Calculated properties

SrCaLa4C2Sn2 (space group I4/mmm) | rev-vdW-DF2 (remark: doubtful: it includes the strain energy of another functional's geometry) | energy of mixing from CaLa2CSn and SrLa2CSn in the P4/mmm structure: 2.578 meV/atom